Calculated properties

crystal	system	method	remark	Hirshfeld charge q(Cu) [e]	unpaired spin population on copper from Hirshfeld analysis
gaseous Cu(nacnac)(OH2)⁻	doublet, in loosely held pieces, anion of: aqua(N,N'-dimethyl-2,4-pentanediiminato)copper	ωB97X-D3(BJ)	the ion is at best metastable	-0.24	0.77